Simulation summary

## gaseous VO2(OH)⁺, doublet, cation of: hydroxodioxovanadium
ωB97X-D3(BJ) results
maximum Hirshfeld spin population on a single terminal O atom bonded to the central V: 0.95
Hirshfeld spin population of the OH ligand: 0.02